Compound & Space group & Theory & Remark & Formation energy [eV per atom] \\
\hline
AgCoO4 & Amm2 & PBE+rVV10L & doubtful: it includes the strain energy of another functional's geometry & -0.17 \\